B3LYP-D4/C-PCM with 12 explicit outer waters predicts that [HgBr(H2O)5]⁺ dissolved in water (singlet octahedral complex) has a mean Hg–Br bond distance of 2.552 Å, a d_avg(Hg–OH₂) of 2.548 Å, a hydrogen-bond number NHB (donor: solute, acceptor: outer waters) of 10 and a number of HOH···solute hydrogen bonds from the outer waters of 6.